Computed values

- cubic Sn7C (No. 215): DFT-PBEsol density of states within about 0.2 eV of the Fermi level 0.343 states/eV per atom
- Sc3BBi (Pm-3m): DFT-PBEsol density of states within about 0.2 eV of the Fermi level 0.525 states/eV per atom, shear modulus (Hill average) 66.40 GPa, Young's modulus (Hill average) 157.9 GPa, elastic constant C11 195.1 GPa, elastic constant C12 29.27 GPa, elastic constant C44 57.20 GPa
- orthorhombic lanthanum iron oxide (LaFeO3) (No. 74), at 3 GPa: DFT-PBEsol (remark: doubtful) density of states within about 0.2 eV of the Fermi level 0.555 states/eV per atom
- C15 HfNi2 (No. 227): DFT-PBE density of states within about 0.2 eV of the Fermi level 0.613 states/eV per atom
- Au2GaAl3 (Pmmm), on the lattice of Cu2GaAl3: DFT-PBE density of states within about 0.2 eV of the Fermi level 0.287 states/eV per atom
- tetragonal CoNi (No. 123), +1.5% biaxial strain in the (001) plane: WC density of states within about 0.2 eV of the Fermi level 1.172 states/eV per atom, spin polarisation near the Fermi level -72.11 %, largest spin moment on one atom 1.683 μB [experiment: unstrained CoNi (Fm-3m): ordered moment 1.8 μB (for Co, neutron diffraction)]
- monoclinic IrCoGeSi (No. 4): DFT-PBEsol (remark: doubtful: the average over energy may be far from the value at the Fermi level itself, and can even change the other way) density of states within about 0.2 eV of the Fermi level 0.307 states/eV per atom
- tetragonal La3Ni2B2N3 (No. 139), -2.4% biaxial strain in the (001) plane: DFT (LDA) density of states within about 0.2 eV of the Fermi level 0.457 states/eV per atom, energy relative to the unstrained cell 14.51 meV/atom, mean in-plane stress, positive in tension -7.114 GPa